Formula & Space group & Case & Theory & Remark & Result \\
\hline
HfSn2 & P6222 & (0001) surface, 7.7 Å film & PBE & - & average nearest-neighbor distance 2.999 Å; film thickness measured between the outermost atomic centers 5.413 Å; shortest interatomic distance d$_{min}$ 2.892 Å \\
rhombohedral Ti$_{2}$CO(10$\bar{1}$0) surface & R$\bar{3}$m & 5.2-Å-thick slab & PBEsol & - & average nearest-neighbor distance 1.956 Å; film thickness measured between the outermost atomic centers 4.263 Å; shortest interatomic distance d$_{min}$ 1.915 Å \\
monoclinic HfPtS$_{4}$ & P2/m & - & r²SCAN+D3(BJ) & doubtful: the cell's symmetry or starting geometry may have kept it from a lower structure & average nearest-neighbor distance 2.437 Å \\
half-Heusler LiMgAs(110) surface & - & 4.4-Å-thick slab & r2SCAN & - & average nearest-neighbor distance 2.572 Å; film thickness measured between the outermost atomic centers 2.380 Å; shortest interatomic distance d$_{min}$ 2.539 Å \\
HfIn & Pnma & (010) surface, 6.1 Å film & PBEsol & - & average nearest-neighbor distance 2.895 Å; film thickness measured between the outermost atomic centers 5.073 Å; shortest interatomic distance d$_{min}$ 2.872 Å \\
hexagonal CdS(10$\bar{1}$0) surface & P6$_{3}$/mmc & 6.6-Å-thick slab & r2SCAN & - & average nearest-neighbor distance 2.673 Å; film thickness measured between the outermost atomic centers 5.398 Å; shortest interatomic distance d$_{min}$ 2.659 Å \\
trigonal In$_{2}$NAs(11$\bar{2}$0) surface & P3m1 & 3.9-Å-thick slab & PBEsol & - & average nearest-neighbor distance 2.184 Å; film thickness measured between the outermost atomic centers 3.200 Å; shortest interatomic distance d$_{min}$ 2.049 Å \\
AuAg & R-3m & (10-10) surface, 4.2 Å film & PBE & - & average nearest-neighbor distance 2.848 Å; film thickness measured between the outermost atomic centers 2.507 Å; shortest interatomic distance d$_{min}$ 2.837 Å \\
Sr2AgAuBi2 & P-6m2 & (11-20) surface, 9.8 Å film & PBE & - & average nearest-neighbor distance 2.957 Å; film thickness measured between the outermost atomic centers 8.073 Å; shortest interatomic distance d$_{min}$ 2.774 Å \\
ZrTi2NbN4 & R3m & (11-20) surface, 7.7 Å film & PBEsol & - & average nearest-neighbor distance 2.048 Å; film thickness measured between the outermost atomic centers 6.245 Å; shortest interatomic distance d$_{min}$ 1.945 Å \\
hexagonal Fe$_{3}$Sn(0001) surface & P6$_{3}$/mmc & 8.5-Å-thick slab & PBEsol & - & average nearest-neighbor distance 2.498 Å; film thickness measured between the outermost atomic centers 6.964 Å; shortest interatomic distance d$_{min}$ 2.436 Å \\
GaAl2P3 & P3m1 & (11-20) surface, 3.8 Å film & LDA & - & average nearest-neighbor distance 2.270 Å; film thickness measured between the outermost atomic centers 2.315 Å; shortest interatomic distance d$_{min}$ 2.261 Å \\